First-principles data

formula; space group; theory; surface energy per unit area [J/m2]
(103) Co3B surface; I4/mcm, no. 140; r2SCAN meta-GGA; 2.51